Computed values

tetragonal Ca$_{4}$Sb$_{2}$S(110) surface (I$\bar{4}$2d), Ca (out of CaSb) termination above Ca, Sb (out of CaSb) and S
functional: r²SCAN+rVV10
computed surface band gap: 0.73 eV

triclinic C$_{7}$H$_{9}$Cl$_{4}$Hg$_{2}$NO(100) surface (P$\bar{1}$), H termination above Cl, O, H, Cl, C, H and HgC$_{3}$H$_{3}$
functional: r²SCAN+rVV10
computed surface band gap: 3.10 eV

triclinic Na$_{2}$Cu$_{2}$Si$_{4}$O$_{11}$(001) surface (P$\bar{1}$), O termination above Cu
functional: r2SCAN
computed surface band gap: 0.99 eV

MnSeO3 (P21/c), (011) surface, ending in O over Mn and SeO2
functional: r²SCAN+U
computed surface band gap: 3.14 eV

monoclinic ordered BeSnAs$_{0.5}$P$_{1.5}$(001) surface (C2), a half layer of As termination above Sn
functional: r2SCAN
computed surface band gap: 0.71 eV

β-AgGaO$_{2}$(100) surface, O termination above Ga, AgO and AgGaO
functional: r2SCAN
computed surface band gap: 0.05 eV

ReOF4 (C2/c), (100) surface, ending in 2 F over OF
functional: r²SCAN+rVV10
computed surface band gap: 1.57 eV

monoclinic CuF$_{2}$(11$\bar{1}$) surface (P2$_{1}$/c), F termination above F and 2 Cu
functional: r2SCAN
computed surface band gap: 1.00 eV

orthorhombic Cs$_{3}$HgBr$_{5}$(011) surface (Pnma), Br termination above Br and Cs
functional: r²SCAN+rVV10
computed surface band gap: 2.45 eV

monoclinic Cu$_{3}$Ga$_{2}$(SeO$_{3}$)$_{6}$(001) surface (P2$_{1}$/c), O (out of SeO) termination above a half layer of O, Se (out of SeO) and 2 O
functional: r2SCAN
computed surface band gap: 0.92 eV

tetragonal SeO$_{2}$(110) surface (P4$_{2}$/mbc), a half layer of O termination above a half layer of Se, a half layer of O, a half layer of Se, 2 O, a half layer of O and Se
functional: r²SCAN+rVV10
computed surface band gap: 3.81 eV

monoclinic SbPO$_{4}$(010) surface (P2$_{1}$/m), O termination above SbPO$_{2}$
functional: r²SCAN+rVV10
computed surface band gap: 4.29 eV

In2IrO6 (P42/mnm), (110) surface, ending in O over 2 O
functional: r2SCAN
computed surface band gap: 0.00 eV

orthorhombic SiB$_{3}$(110) surface (Imma), a half layer of B termination above Si and 2 B
functional: r2SCAN
computed surface band gap: 1.54 eV

orthorhombic CuNb$_{2}$O$_{6}$(100) surface, a half layer of Cu termination above O
functional: r2SCAN
computed surface band gap: 1.10 eV

orthoferrite TbFeO$_{3}$(100) surface, 2 O termination above Tb
functional: r²SCAN+U
remark: 4f levels left out
computed surface band gap: 2.44 eV

cubic GeTe(110) surface, GeTe termination above GeTe
functional: r²SCAN+rVV10
computed surface band gap: 0.12 eV

monoclinic YWN$_{3}$(001) surface (C2/c), N termination above 2 N
functional: r2SCAN
computed surface band gap: 2.04 eV

tetragonal RuIn$_{3}$(100) surface (P4$_{2}$/mnm), a half layer of In termination above RuIn$_{2}$
functional: r2SCAN
computed surface band gap: 0.00 eV

C11H18CdO10 (P-1), (010) surface, ending in 4 H (out of H4O) over H, CHO, O (out of H4O) and H
functional: r²SCAN+rVV10
computed surface band gap: 4.07 eV

triclinic Gd$_{3}$(BO$_{3}$)S$_{3}$(001) surface (P$\bar{1}$), S termination above S and Gd
functional: r2SCAN
computed surface band gap: 1.84 eV

Be2Ge2AsP3 (C2), (001) surface, ending in half a plane of As over Be
functional: r2SCAN
computed surface band gap: 0.76 eV

RbHgSbSe3 (P21/c), (010) surface, ending in half a plane of Sb over 2 Se
functional: r²SCAN+rVV10
computed surface band gap: 1.31 eV

rhombohedral Al$_{4}$C$_{3}$(10$\bar{1}$1) surface, Al termination above C, Al and C
functional: r2SCAN
computed surface band gap: 1.70 eV